Within MACE-MPA-0 (machine-learned potential), CrIr2 (space group Cm, No. 8) is found to have a lowest optical-branch frequency at the BZ center (negative for an imaginary mode) of 90.52 cm⁻¹.
Within r2SCAN, Pd2In3 (space group P-3m1, No. 164) ((10-10) plane strained biaxially by -3%, remaining dimensions unchanged) is found to have a theoretical electronic band gap of 0.00 eV.
Within r2SCAN+D3(BJ), BeNa2F4 (space group I-42m, No. 121) is found to have a theoretical minimum direct band gap of 8.062 eV.
Within LAK, Al3GaNPAs2 (space group Cm, No. 8) is found to have a photon energy at which the absorption coefficient reaches 10 μm⁻¹ of 2.995 eV, a R(589 nm) of 25.60 %, a refractive index at 589 nm of 3.047, an extinction coefficient at 589 nm of 0.072, a refractive index at 193 nm of 2.069 and an extinction coefficient at 193 nm of 2.477.
MnPtNi2 (space group P4/mmm) was studied in LDA, where its mean atomic volume equals 11.7 Å3/atom.
Within MVS, Hf3Zr2TiAg6 (space group Cmm2) is found to have a DOS within ~0.4 eV of EF of 0.502 states/eV per atom.
Sn2Zn3Se3Te2 (space group R-3m) was studied in r2SCAN, where its formation energy from the elements equals -0.35 eV atom⁻¹.
Sn6Ge5Pb (space group P3m1) was studied in r2SCAN, where its DOS within ~0.4 eV of EF equals 0.174 states/eV per atom.